lanthanum and tungsten co-doped tetragonal-phase Hf0.5Zr0.5O2 (P42/nmc), at 6.25% and 3.12% of cation sites, respectively, fully relaxed, single Zr15Hf14La2WO64 SQS by r2SCAN+rVV10 => theoretical density 8.154 g/cm^3, effective frequency of the polar phonons 220 cm^-1
Si2Zr [Cmcm, orthorhombic], antisite mixing between the sublattices, S_LRO = 0.76, versus 1 for the ordered crystal and 0 for random site occupancy by DFT (PBEsol) (remark: the lattice partly rebuilt itself on relaxing) => calculated density 4.86 g/cm^3, volume dilatation referred to a perfect lattice of as many sites (uncertain by no less than 0.5 percentage points) 3.0 %
CoAl [Pm-3m], randomly placed interstitial C atoms, 2.8 per 100 lattice sites, begun with parallel moments by DFT (PBEsol) => calculated density 6.21 g/cm^3, volume dilatation referred to a perfect lattice of as many sites (uncertain by no less than 0.5 percentage points) 3.1 %